First-principles data

A K_Ga center in monoclinic gallium sesquioxide (charge +1, spin 3/2, on the Ga site with 4 O at a mean 1.84 Å, about C1 symmetry, nucleus: K with 6 O at 2.22 to 3.22 Å, part of the defect, 2.22 Å from the atom with the most spin) was studied in hybrid DFT (HSE06) (remark: a lower, rearranged state exists; the sign means little, as η is near 1), where its e²qQ/h of ³⁹K equals -4.46 MHz and its quadrupole asymmetry parameter equals 0.96.
A K_Ga center in gallium mononitride (charge -1, spin 1/2, about Cs symmetry, nucleus: K with 5 N at 2.33 to 3.12 Å, part of the defect, 2.33 Å from the atom with the most spin) was studied in hybrid DFT (HSE06), where its e²qQ/h of ³⁹K equals 4.72 MHz, its quadrupole asymmetry parameter equals 0.14, its N↑ − N↓ in the atom's Voronoi cell equals 0.043 electrons, its s-projected spin magnetization within the atom's PAW sphere equals 0.001 electrons, its p-projected spin magnetization within the atom's PAW sphere equals 0.023 electrons and its d-orbital spin population in the atom's PAW sphere equals 0.009 electrons.